DFT results

formula, symmetry, case, functional, remark, result
CoSi2, Fm-3m, "Cr on Co's site, rich limits set by the pure elements or spontaneous vacancies, ignoring other compounds", optB86b-vdW on r2SCAN geometries, not checked against measurements, "defect formation energy of dissolved Cr, Co-rich chemical potentials, bulk Cr reference 2.46 eV; defect formation energy of dissolved Cr, Si-rich chemical potentials, bulk Cr reference 1.12 eV"
W, "Pm-3n, #223", "Cd_W center, lowest-energy inequivalent site", PBEsol on r2SCAN geometries, not checked against measurements, solution energy of Cd relative to bulk Cd 2.18 eV
TiC, Fm-3m, Sn on Ti's site, PBEsol on r2SCAN geometries, not checked against measurements, heat of solution of tin (references: bulk Sn and bulk Ti) 6.59 eV
Ni2Si, "Pnma, #62", "Rh_Si center, Δμi ≤ 0 and vacancy E_f ≥ 0 as the only bounds on the rich limits, no limits from other compounds", PBEsol on r2SCAN geometries, not checked against measurements, "defect formation energy of dissolved Rh, Ni-rich chemical potentials, bulk Rh reference 0.62 eV; defect formation energy of dissolved Rh, Si-rich chemical potentials, bulk Rh reference 2.50 eV"
Pd2Si, "P-62m, #189", "In_Pd center, lowest-energy inequivalent site", r2SCAN, not checked against measurements, heat of solution of indium (references: bulk In and bulk Pd) 1.21 eV
extra Ni atom in OSG (SiCOH) in which one quarter of the bridges are CH2, -, "q = -1, EF = Eg/2 above the VBM, average of the lowest-energy sites of all cells", PBEsol on r2SCAN geometries, not checked against measurements; the glass is a bond-switching model, solution energy referenced to bulk Ni 4.58 eV; solution energy (atomic Ni reference) -0.88 eV
AlTi2C, "P63/mmc, #194", "F_i center, F absorbed from F2 gas into its preferred site, coordinated to 3 Al and 2 Ti", r2SCAN+rVV10 on rescaled r2SCAN geometries, not checked against measurements, solution energy E_sol excluding zero-point energy -3.32 eV; energy of dissolution (r2SCAN ZPVE included) -3.31 eV
MoP, "P-6m2, #187", W_Mo center, optB86b-vdW on r2SCAN geometries, not checked against measurements, heat of solution of tungsten (references: bulk W and bulk Mo) 0.50 eV
an extra Li atom in amorphous Ru50Zr50, -, "relaxed from the largest voids, mean over sites", r2SCAN, not checked against measurements; a learned potential made the glass, "solution energy referenced to bulk Li 0.53 eV; dissolution energy at the saddle point of the lowest-barrier hop, relative to bulk Li 1.41 eV"
Ti2CN, "I41/amd, #141", "chlorine trapped by the carbon vacancy, Cl coordinated by 6 Ti, 5 N and 7 C, one N atom moved onto a site of C, vacancy formation energy included, Cl referenced to Cl2 gas, removed C referenced to elemental C", RPBE on rescaled r2SCAN geometries, not checked against measurements, solution energy E_sol excluding zero-point energy 1.96 eV; energy of dissolution (r2SCAN ZPVE included) 2.01 eV
HfC, Fm-3m, interstitial Re, PBEsol on r2SCAN geometries, not checked against measurements, solution energy of Re relative to bulk Re 10.14 eV
excess W atom in non-crystalline LaAlO3, -, "q = +3, EF = Eg/2 above the VBM, average of the lowest-energy sites of all cells", PBEsol on r2SCAN geometries, not checked against measurements; a learned potential made the glass, solution energy referenced to bulk W 2.01 eV; solution energy (atomic W reference) -7.14 eV